Mo(C6H6)2 adsorbed on amorphous Al2O3 with 7.2 OH per nm² (coverage 0.90 per nm², intact) was studied in HSE06-D3//r2SCAN+rVV10 (remark: not checked against measurements; one small patch, and a learned potential made the glass; the surface is metastable, as it has a lower form), where its binding energy to the surface (negative if bound) equals -1.05 eV.

acetic acid adsorbed on α-quartz SiO2(0001) with 9.7 geminal silanols per nm² (molecular adsorption, coverage 0.70 nm⁻²) was studied in RPA+rSE@PBEsol//r2SCAN+rVV10 (remark: the same calculation in CCSD(T)-corrected RPA+rSE missed its lab check), where its binding energy to the surface (negative if bound) equals -0.66 eV.

SiH4(ad) on an Ir(111) slab preloaded with 1.9 acac ligands per nm² (1.61 nm² cell, acac: acetylacetonate) was studied in rev-vdW-DF2 (remark: this method missed its lab check on clean surfaces; an adsorbed state may be short-lived; it may split as it lands), where its ΔE_ads (negative for stable adsorption) equals -0.20 eV.

Within RPBE, atomic H adsorbed on clean Ti(0001) (surface concentration 0.84E14 cm-2) (remark: the same calculation in r2SCAN+rVV10 missed its lab check; the slab's magnetism is unchecked) is found to have a binding energy to the surface (negative if bound) of -3.27 eV and an adsorption energy E_ads, with ½ E(H2) as the adsorbate reference of -0.98 eV.

Within RPBE//rev-vdW-DF2, O3 on Ru(0001) in the presence of preadsorbed EtCp (1.9 ligands/nm²) (cell cross-section 1.59 nm^2) (remark: the same calculation in rev-vdW-DF2 missed its lab check on clean surfaces; includes a transfer of charge that depends on the cell, and is probably overstated; an adsorbed state may be short-lived; only a state on top of the layer, and a chemisorbed one may have been missed; it may split as it lands) is found to have a ΔE_ads (negative for stable adsorption) of -0.62 eV.

Within RPA+rSE@PBEsol//r2SCAN+rVV10, AlCl3/GaN(0001) with OH and H2O on the top-layer Ga atoms in a 3:1 ratio (molecular adsorption, coverage 0.95 nm⁻²) (remark: not checked against measurements; the slab has an unscreened polarization field; counts from the monomer, though the vapour can be largely dimers; the surface is metastable, as it has a lower form; a bond of the surface opens) is found to have a binding energy to the surface (negative if bound) of -2.70 eV.

MoF6 adsorbed on a clean amorphous InGaZnO4 surface (molecular adsorption, coverage 0.86 nm⁻²) was studied in r2SCAN+rVV10 (remark: not checked against measurements; partly dissociated, with a bond stretched by over 18%; one small patch, and a learned potential made the glass; a bond of the surface opens), where its binding energy to the surface (negative if bound) equals -2.74 eV.

surface-bound CH3CH(CH3)NH2 on silicon-terminated CoSi2(111) was studied in RPBE//rev-vdW-DF2 (remark: the same calculation in rev-vdW-DF2 missed its lab check), where its ΔE_ads (negative for stable adsorption) equals -0.47 eV and its formation energy relative to CH4(g), NH3(g) and H2(g) equals 2.09 eV.

WCl5 adsorbed on fluorinated monoclinic HfO2(001), with 7.6 bridging F per nm² (coverage 0.95 per nm², intact) was studied in ωB97M-V//r2SCAN+rVV10 (remark: not checked against measurements; one of several forms of this termination; the surface is metastable, as it has a lower form), where its binding energy to the surface (negative if bound) equals -2.06 eV.

a MoCl5 surface species on tetragonal MoSi2(110) with Mo and Si in the outermost layer was studied in RPBE//rev-vdW-DF2 (remark: the same calculation in rev-vdW-DF2 missed its lab check), where its ΔE_ads (negative for stable adsorption) equals -3.82 eV and its formation energy relative to Mo(s), HCl(g) and H2(g) equals -4.30 eV.

adsorbed H2O on Mo(110) with preadsorbed O at 15.2 atoms/nm² (cell cross-section 1.12 nm^2) was studied in rev-vdW-DF2 (remark: this method missed its lab check on clean surfaces; the surface itself rearranges), where its ΔE_ads (negative for stable adsorption) equals -0.90 eV and its adsorption energy penalty vs. the clean surface (positive = weaker binding) equals -0.22 eV.

SiH2(NHtBu)2 adsorbed on bare C54-TiSi2(001) (molecular adsorption, coverage 0.64 nm⁻²) was studied in r2SCAN+rVV10 (remark: not checked against measurements; the thin slab distorts; the surface is metastable, as it has a lower form; at best metastable, as a reacted form is lower in r2SCAN+rVV10), where its binding energy to the surface (negative if bound) equals -1.60 eV.

EtOH adsorbed on bare anatase TiO2(101) (molecular adsorption, coverage 0.86 nm⁻²) was studied in RPBE-D3//r2SCAN+rVV10, where its binding energy to the surface (negative if bound) equals -1.02 eV.

AlHMe2 adsorbed on bare Ge(100), with buckled dimers (p(2×2)) (molecular adsorption, coverage 0.78 nm⁻²) was studied in RPBE-D3//r2SCAN+rVV10 (remark: the same calculation in r2SCAN+rVV10 missed its lab check; counts from the monomer, though the vapour can be largely dimers; at best metastable, as a reacted form is lower in r2SCAN+rVV10), where its binding energy to the surface (negative if bound) equals -0.67 eV.

Within rev-vdW-DF2//r2SCAN+rVV10, RuCpEt(CO)2 adsorbed on Si0.5Ge0.5(100)-(2×1), with one H on each dimer atom (molecular adsorption, coverage 0.82 nm⁻²) (remark: not checked against measurements; one random arrangement of the alloy) is found to have a binding energy to the surface (negative if bound) of -0.49 eV.

Within HSE06-D3//r2SCAN+rVV10, EtI adsorbed on Si(100)-(2×1), with one Cl on each dimer atom (molecular adsorption, coverage 0.85 nm⁻²) (remark: not checked against measurements) is found to have a binding energy to the surface (negative if bound) of -0.33 eV.

Within rev-vdW-DF2//r2SCAN+rVV10, Pt(MeCp)Me3 adsorbed on bare β-Ga2O3(010) (molecular adsorption, coverage 0.73 nm⁻²) (remark: not checked against measurements; partly dissociated, with a bond stretched by over 18%; the surface is metastable, as it has a lower form) is found to have a binding energy to the surface (negative if bound) of -1.26 eV.

AlHMe2 adsorbed on bare Rh(111) (coverage 1.01 per nm², intact) was studied in rev-vdW-DF2 (remark: the same calculation in r2SCAN+rVV10 missed its lab check; counts from the monomer, though the vapour can be largely dimers; at best metastable, as a reacted form is lower in r2SCAN+rVV10), where its binding energy to the surface (negative if bound) equals -2.16 eV.

atomic Cl adsorbed on hydroxylated rutile SnO2(110), with 4.7 terminal OH and 4.7 bridging OH per nm² (coverage 0.78 per nm²) was studied in rev-vdW-DF2//r2SCAN+rVV10 (remark: not checked against measurements; depends on the slab's thickness), where its binding energy to the surface (negative if bound) equals -0.73 eV and its adsorption energy E_ads, with ½ E(Cl2) as the adsorbate reference equals 0.68 eV.

HfCp2Cl2 adsorbed on diamond(100)-(2×1), with one H on each dimer atom (coverage 0.99 per nm², intact) was studied in ωB97M-V//r2SCAN+rVV10 (remark: not checked against measurements), where its binding energy to the surface (negative if bound) equals -0.79 eV.

HfF4(ads) on clean Cu(111) (molecular adsorption, coverage 1.14 nm⁻²) was studied in vdW-DF2 (remark: the same calculation in r2SCAN+rVV10 missed its lab check), where its binding energy to the surface (negative if bound) equals -0.31 eV.

Within CCSD(T)-corrected RPA+rSE//r2SCAN+rVV10, AlCl3 on β-Si3N4(0001) with surface coverages of 6.0 NH2/nm² and 6.0 NH/nm² (molecular adsorption, coverage 0.67 nm⁻²) (remark: not checked against measurements; counts from the monomer, though the vapour can be largely dimers) is found to have a binding energy to the surface (negative if bound) of -2.30 eV.

H2 adsorbed on bare AlN(10-10) (coverage 1.08 per nm², intact) was studied in RPBE-D3//r2SCAN+rVV10 (remark: not checked against measurements; at best metastable, as a reacted form is lower in r2SCAN+rVV10), where its binding energy to the surface (negative if bound) equals -0.23 eV.

AlCl3 adsorbed on bare bixbyite-structured In2O3(111) (molecular adsorption, coverage 0.56 nm⁻²) was studied in HSE06-D3//r2SCAN+rVV10 (remark: not checked against measurements; counts from the monomer, though the vapour can be largely dimers), where its binding energy to the surface (negative if bound) equals -3.51 eV.